DFT results

According to r2SCAN, MnCrFe4Pt2Pd4 [No. 2] has a net magnetic moment of 1.79 μB/atom.

According to HISS, a (010) film of Mn2GeO4 (approx. thickness 14 Å, Mg instead of the outermost Mn) has a net magnetic moment of 0.95 μB/atom.

According to HSE12s, the (110) facet of FePd2Zn [No. 123] (film thickness 7.8 Å) has a net magnetic moment of 0.94 μB/atom.

According to PBEsol+SOC, a (110) film of La2Sc (approx. thickness 10 Å, Ce instead of the outermost La) has a net magnetic moment of 0.29 μB/atom.

At the r2SCAN level, the (101) facet of CoNi5 [No. 123] (film thickness 7.1 Å) shows a net magnetic moment of 0.95 μB/atom.

According to r²SCAN+rVV10, the (100) surface of TaCo4Ga3 [I4/mmm] (6.1 Å film) has a net magnetic moment of 0.34 μB/atom.

According to rVV10, TiBr2Cl [No. 40] has a net magnetic moment of 0.04 μB/atom.

At the vdW-DF-C09 level, the (100) facet of KMnTe2 [No. 119] (film thickness 4.3 Å) shows a net magnetic moment of 1.00 μB/atom.

According to PBEsol, the (001) facet of FeCoNi3 [No. 63] (film thickness 6.9 Å) has a net magnetic moment of 1.30 μB/atom.

According to PBEsol, a (11-20) film of Mo2C (about 10 Å thick, with Cr for the outermost Mo) has a net magnetic moment of 0.35 μB/atom.

According to HISS, the (0001) surface of Co3Pd [P63/mmc] (8.2 Å film) (remark: doubtful: the result may owe much to the strain of another method's geometry) has a net magnetic moment of 1.64 μB/atom.

At the HSE06 level, the (110) surface of Cs2NaTiBr6 [Fm-3m] (7.7 Å film) shows a net magnetic moment of 0.10 μB/atom.